W2CoAl3 intermetallic in R-3m, ε_biax = -1.5% in the (0001) plane by BLYP → calculated band gap 0.00 eV